Computed values

Task: estimate the HSE06 hybrid DFT result for AuGaSeS (space group #5) (remark: doubtful: it includes the strain energy of another functional's geometry).
Answer: AuGaSe2–AuGaS2 mixing energy (I-42m endmembers as reference) -1.395 meV per atom